compound; space group; case; functional; remark; result; expt.
Hf-Zr-In compound HfZr5In8; No. 65; -; WC; -; theoretical electronic band gap 0.00 eV; -
Sn2SiGeN4; No. 8; -; DFT-LDA; doubtful: it includes the strain energy of another functional's geometry; E_f -0.45 eV per atom; -
SrFeCr2O8 (strontium iron chromium oxide); No. 147; N_O (1-fold site), 1 out of 24; r2SCAN+rVV10; doubtful: it includes the strain energy of another functional's geometry; substitution energy 3.23 eV; -
Zn4SeSTe2; No. 82; -; SG4; -; "harmonic mean of the directional hole effective masses 0.259 m_e; Hill-averaged shear modulus G_H 26.26 GPa; VRH Young's modulus 68.74 GPa; ω_max(Γ) of the simulation cell 292.4 cm⁻¹; mixing energy relative to Zn2SeTe and Zn2STe in the I-42d structure 1.136 meV/atom; ν_H 0.309"; -
alpha-vanadia; -; -; LDA+U; -; "theoretical largest E_g near the Fermi energy 1.978 eV; theoretical gap between the highest occupied and lowest unoccupied levels 1.978 eV"; band gap = 2.1 eV
Nb4FeP (niobium iron phosphide); No. 124; neutral Nb_Fe, 24 atoms/cell; DFT (PBEsol); -; density of states N(E) averaged over approximately E_F ± 0.4 eV 1.002 states/eV per atom; -
CaMg2PAs; No. 156; -; DD-RSH-CAM; -; "theoretical largest E_g near the Fermi energy 2.113 eV; theoretical gap between the highest occupied and lowest unoccupied levels 2.113 eV"; -
ScCd3InO6 (scandium cadmium indium oxide); No. 160; Pb_In, 1 out of 4; SCAN+rVV10; doubtful: the moment doesn't fit the electron count, so bands are partly filled on this k-mesh; theoretical gap between the highest occupied and lowest unoccupied levels 0.000 eV; -
Cd5S2Se3; No. 44; (100) face, 6.3 Å slab; PET-MAD-S 1.6 (machine-learned potential); -; surface energy 0.44 J m⁻²; -
lanthanum diselenide (LaSe2); No. 14; -; r2SCAN meta-GGA; -; "lattice parameter a 8.623 Å; b 4.287 Å; cell parameter along the c axis 8.562 Å; crystal density 6.230 g/cc; average distance from each atom to its closest neighbor 2.846 Å; lattice parameter β (conventional cell) 90.22 degrees"; -
Ge2SbTe4; No. 2; I_Te (5-fold site), 1 out of 20; PET-OMat-S (machine-learned potential); -; substitution energy -0.71 eV; -
HfIrIn; P-62m; -; r2SCAN meta-GGA; -; density of states N(E) averaged over approximately E_F ± 0.2 eV 0.314 states/eV per atom; -
CaMgHg2As2 (calcium magnesium mercury arsenide); No. 1; -; DFT (PBEsol); doubtful: the cell and its end members may not have kept one structure; mixing energy relative to CaHgAs and MgHgAs in the C2/m structure 47.62 meV/atom; -
Ca-Pt-Al compound CaPtAl2; -; (11-20) slab, around 9 Å in thickness, indices relative to the ordered structure's axes; DFT (PBEsol); -; density of states N(E) averaged over approximately E_F ± 0.2 eV 0.475 states/eV per atom; -
Mg-Zr compound Mg3Zr4; -; (101) slab, approximately 9 Å thick, {771} in cubic notation, with lithium replacing the outermost magnesium; DFT (PBEsol); -; work function φ 3.38 eV; -
Ag2CdSiS3Se; Cm; Sb substituting for Se, 1 in 4; r2SCAN+rVV10; -; "M_tot per cell 1 μ_B; largest single-site spin moment (m_max) 0.248 μ_B"; -